{"compound": "Y3Al", "space_group": "P6_3/mmc", "method": "DFT (PBE)", "lowest plasma frequency ωp along any direction [eV]": 2.77, "maximum plasma frequency over all directions [eV]": 3.20, "root mean square Fermi velocity [10⁵ m/s]": 2.69, "ρλ figure of merit [10⁻¹⁶ Ω m²]": 17.2, "resistivity × electron MFP, best axis [10⁻¹⁶ Ω m²]": 14.1, "resistivity–mean free path product along the least favorable axis [10⁻¹⁶ Ω m²]": 19.3}